First-principles data

We ran r²SCAN on the Σ31 (651)[-111] symmetric tilt grain boundary in fcc Rh and found that its maximum interstitial hole radius (hole center to nearest nucleus) is 2.08 Å.
When the Σ89 (13 3 0)[001] symmetric tilt grain boundary in bcc Mo is calculated with r²SCAN, the maximum interstitial hole radius (hole center to nearest nucleus) is 2.31 Å.
When the asymmetric 38.8° grain boundary (-8 -11 10)/(16 -5 -2) (Σ95) in fcc Ir is calculated with r²SCAN, the distance from the center of the largest interstitial hole to the nearest nucleus is 2.23 Å.
We ran r²SCAN on the Σ51 (117)[1-10] symmetric tilt grain boundary in CsCl-type RhAl and found that its maximum interstitial hole radius (hole center to nearest nucleus) is 2.14 Å.
When the Σ11 (332)[1-10] symmetric tilt grain boundary in bcc Ta is calculated with r²SCAN, the maximum interstitial hole radius (hole center to nearest nucleus) is 2.01 Å.
We ran r²SCAN on the fcc Al symmetric tilt GB (Σ = 25, GB plane (430), tilt axis [001]) and found that its maximum interstitial hole radius (hole center to nearest nucleus) is 2.27 Å.
When the [1-10] symmetric tilt grain boundary Σ67(337) in FCC Cu is calculated with r²SCAN (remark: a lower structure may exist; may depend on the cell's size), the maximum interstitial hole radius (hole center to nearest nucleus) is 1.92 Å.
We ran r²SCAN on the Σ37 (610)[001] symmetric tilt grain boundary in CsCl-type NiAl and found that its maximum interstitial hole radius (hole center to nearest nucleus) is 2.19 Å.
When a (31-44) twin boundary in hcp zirconium is calculated with r²SCAN (remark: r2SCAN puts another bulk phase lower; a lower structure may exist; may depend on the cell's size; the boundary is a wide layer), the maximum interstitial hole radius (hole center to nearest nucleus) is 2.30 Å.